DFT results

1. gaseous Ga(SiH3)3, name: tris(silyl)gallium: ωB97M-V//ωB97X-D3(BJ) (remark: not checked against measurements) vertical ionization energy 9.05 eV, adiabatic ionization energy 8.20 eV, vertical electron affinity 1.11 eV, adiabatic electron affinity 1.42 eV, anion vertical detachment energy 1.94 eV
2. gaseous GeClI2, name: chlorodiiodogermyl radical: ωB97M-V//ωB97X-D3(BJ) (remark: not checked against measurements) vertical ionization energy 8.66 eV, adiabatic ionization energy 7.88 eV, adiabatic electron affinity 3.83 eV
3. gaseous BaCl2, name: barium dichloride: ωB97M-V//ωB97X-D3(BJ) (remark: not checked against measurements) vertical ionization energy 10.05 eV, adiabatic ionization energy 8.90 eV, vertical electron affinity 0.73 eV, adiabatic electron affinity 0.85 eV, anion vertical detachment energy 0.88 eV
4. gaseous CHClBr, name: bromochloromethyl radical: PBE0-D3(BJ)//ωB97X-D3(BJ) (remark: not checked against measurements) vertical ionization energy 8.51 eV, vertical electron affinity 0.38 eV, adiabatic electron affinity 1.36 eV, anion vertical detachment energy 2.46 eV